First-principles data

HSE06 hybrid DFT run on Pd8 Ta1 (space group I4/mmm, No. 139), (100)-oriented surface, 4.1 Å thick film finished: average DOS within approximately ±0.2 eV of the Fermi level = 0.443 states/eV per atom
vdW-DF-cx run on Hf2 Mg1 Ni2 (space group P4/mbm, No. 127), (100)-oriented surface, 7.2 Å thick film finished: average DOS within approximately ±0.2 eV of the Fermi level = 0.823 states/eV per atom
DFT (PBEsol) run on Ca1 Ga1 Rh2 Si1 (space group I4mm, No. 107), (100)-oriented surface, 6.2 Å thick film finished: average DOS within approximately ±0.2 eV of the Fermi level = 0.646 states/eV per atom
DFT (PBEsol) run on Al1 Co1 Fe4 (space group P4/mmm, No. 123), (110)-oriented surface, 7.9 Å thick film finished: average DOS within approximately ±0.2 eV of the Fermi level = 0.913 states/eV per atom, spin polarization ratio near the Fermi energy = -42.22 %, largest single-site spin moment (m_max) = 2.694 Bohr magnetons